Computed values

Crystal, Symmetry, Case, Functional, Remark, Result
NbVSe5, P4/nmm, -, vdW-DF-C09, -, calculated electronic band gap 0.00 eV
ScSbRu2O6, C2/m, -, PBEsol+DMFT, -, largest persistent d-electron local moment in the paramagnet 0.370 μ_B; max. instantaneous d moment 1.491 μ_B; quasiparticle mass renormalisation 1.419
Hf2ZrW3N6, P-62m, -, PET-OMat-S (machine-learned potential), -, formation enthalpy -0.94 eV/atom
anti-CdI2-type tantalum hemicarbide, -, -, rSCAN, -, density of states N(E) averaged over approximately EF ± 0.2 eV 0.234 states/eV per atom
VCr7, I4/mmm, P = 6 GPa, SevenNet-l3i5 (machine-learned potential), -, average volume per atom 11.5 Å^3/atom
Zr2AlO, P63/mmc, on the lattice of Ti2AlO, r2SCAN meta-GGA, -, mean distance to the closest neighbouring atom 2.317 Å; average nearest-neighbor distance at the 3-coordinate Zr site 2.192 Å
Mn4Pt2CuAg, C222, +2% biaxial strain in the (001) plane, r2SCAN meta-GGA, -, calculated electronic band gap 0.00 eV
Hf4Mo, C2/m, -, PET-OMAD-S (machine-learned potential), -, Voigt–Reuss–Hill shear modulus 28.73 GPa; aggregate Young's modulus Y (VRH) 78.60 GPa; energy per atom referenced to the R-3m structure 6.84 meV/atom; Poisson's ratio (Hill) 0.368; isotropic aggregate VP 3.204 km/s; polycrystalline shear wave velocity 1.465 km/s
NbMo11, Immm, -, r2SCAN meta-GGA, -, average volume per atom 15.9 Å^3/atom
Al2TaC2, C2/m, C2/m ordered phase, PET-OMAD-S (machine-learned potential), -, Voigt–Reuss–Hill shear modulus 74.46 GPa; aggregate Young's modulus Y (VRH) 195.4 GPa; highest Gamma-point phonon wavenumber of the calculated cell 709.3 1/cm; relative energy vs. C2/c ordering 7.205 meV/atom; Poisson's ratio (Hill) 0.312; isotropic aggregate VP 6.100 km/s
Mg2Mn2S3Te, R3m, -, DFT (PBEsol), -, largest local spin magnetic moment μ_spin 4.329 μ_B
tin monosulfide, P6_3/mmc, -, HSE06 hybrid DFT, doubtful: it includes the strain energy of another functional's geometry, energy per atom referenced to the Imm2 structure 112.5 meV/atom